{"formula": "Al5As3Se3", "sg": "Pm", "case": "neutral As vacancy (site 2 of 2), 33-atom cell", "xc": "r²SCAN", "average outward relaxation of the first-neighbor shell around the defect [Å]": -0.086, "max. displacement of host atoms [Å]": 0.801}
{"formula": "InAlS2", "sg": "Pnma", "case": "neutral Al-on-In antisite, 32-atom cell", "xc": "r²SCAN+rVV10", "average outward relaxation of the first-neighbor shell around the defect [Å]": -0.102, "max. displacement of host atoms [Å]": 0.121}
{"formula": "Ti6InBi", "sg": "Pm-3", "case": "neutral Ti-on-In antisite, 32-atom cell", "xc": "r²SCAN", "average outward relaxation of the first-neighbor shell around the defect [Å]": -0.106, "max. displacement of host atoms [Å]": 0.122}
{"formula": "2H-tungsten(IV) sulfide", "case": "neutral W vacancy defect (Vac_W), 24-atom simulation cell", "xc": "r²SCAN+D3(BJ)", "average outward relaxation of the first-neighbor shell around the defect [Å]": 0.017, "max. displacement of host atoms [Å]": 0.095}
{"formula": "La2Rh4CuSn3", "sg": "P-4m2", "case": "neutral Sn vacancy (4-fold site), 30-atom cell", "xc": "r²SCAN", "average outward relaxation of the first-neighbor shell around the defect [Å]": -0.790, "max. displacement of host atoms [Å]": 0.800}
{"formula": "monoclinic Mo₄S₂Se₅Te", "sg": "Pm, no. 6", "case": "neutral antisite Se on the S sublattice (Se_S) (site 2 of 2), 24-atom simulation cell", "xc": "r²SCAN+D3(BJ)", "average outward relaxation of the first-neighbor shell around the defect [Å]": 0.025, "max. displacement of host atoms [Å]": 0.033}
{"formula": "SnSi2", "sg": "Pm", "case": "neutral Sn vacancy (site 1 of 4), 24-atom cell", "xc": "r²SCAN", "average outward relaxation of the first-neighbor shell around the defect [Å]": -0.833, "max. displacement of host atoms [Å]": 2.919}
{"formula": "Cs2InCl5", "sg": "I4mm", "case": "neutral Cl vacancy (5-fold site), 32-atom cell", "xc": "r²SCAN", "average outward relaxation of the first-neighbor shell around the defect [Å]": -0.110, "max. displacement of host atoms [Å]": 0.526}